Computed values

DFT-r2SCAN predicts that an O atom (bonded to 1 In, 1 Ga and 2 Zn; to 1 In, 1 Ga and 1 Zn without the defect; 3.66 Å from the defect) at interstitial H (charge -1; as a hydroxyl; nearest metals Zn at 2.5 Å, Zn at 2.5 Å, Zn at 3.2 Å, Ga at 3.6 Å and In at 3.6 Å) in low-density amorphous structure of InGaZnO4 at 4.75 grams per cubic centimetre (remark: such values missed their lab check; a learned potential made the glass; metals trap two of the electrons, and in HSE06 such forms are almost never as stable as charge +1; the sign means little, as η is near 1) has a C_Q (e²qQ/h) of ¹⁷O of -3.94 MHz and a η (EFG) of 0.94.